Simulation summary

quartz (silica) (space group P3_221), complex formed by a F interstitial defect and a H interstitial defect, total magnetic moment 1 μB for q = -1 and 0 μB for q = -2 | DFT-r2SCAN (remark: one charge is never the lowest (negative U); the pair isn't bound at some charges; this method missed its lab check) | trap level E_t − E_v (-1/-2): 4.44 eV | trap depth E_c − E_t (-1/-2): 2.17 eV
monoclinic hafnia, W-on-Hf substitution | DFT-r2SCAN (remark: this charge state isn't settled) | QTAIM charge of the W atom with the defect in the -2 charge state: 1.67 e
amorphous InGaZnO4 cooled from the melt at 3 K/ps, O atom (bonded to 1 In, 2 Ga and 1 Zn; 2.88 Å from the defect) at an O vacancy holding one H (charge +1; as H on metal; the missing O was bonded to 1 In, 1 Ga and 2 Zn; nearest metals Zn at 1.7 Å, Zn at 1.8 Å, Ga at 2.1 Å, In at 3.0 Å and Zn at 3.2 Å) | HSE06 on r²SCAN geometries (remark: such values missed their lab check; a learned potential made the glass; includes a lasting rearrangement of the glass) | ¹⁷O quadrupole coupling constant (C_Q): -2.38 MHz
bare Ru(0001), F atom (in F5W; bonded to W) of the adsorbed product of the step WF6 → WF5* + F*, coverage 0.99 per nm² | RPBE ΔSCF on r²SCAN+rVV10 geometries (remark: its lab check passed, but had no case like this; the product may have lower forms) | E_B(F 1s) (E_F = 0, calibrated to one experimental line): 684.37 eV
clean Co(0001), ordered monolayer of the phosphonic acid C6H7O3P (R-PO(OH)2 → RPO3* + H2, R = phenyl), 1-molecule cell, 3.17 molecules/nm² | rev-vdW-DF2 (remark: this kind of calculation missed its lab check) | monolayer thickness (top atom of the uncoated surface to top atom of the molecules, excluding H): 6.8 Å
SiH3N(CH3)2* → SiH2N(CH3)2* + H* on Mo(111) | rev-vdW-DF2 (remark: it probably has a faster way to split) | r(Si···H) of the scissile bond in the transition structure: 2.13 Å | magnitude of the imaginary frequency at the transition state in the rigid-slab approximation: 324 1/cm | total net Bader charge of the adsorbed species in the TS geometry: -0.70 e | ZPE correction to the forward barrier: -0.03 eV
interstitial N at the Σ9 (221)[1-10] STGB in NiAl (CsCl type), one segregated atom for every 0.74 nm² of boundary | DFT-PBEsol (remark: not checked against measurements; the cut leaves faces that lie above the crystal's plain ones) | change in Griffith work of interfacial separation per solute atom (Rice-Wang, negative if embrittling), solute at the energetically preferred site on either fracture surface: -0.73 eV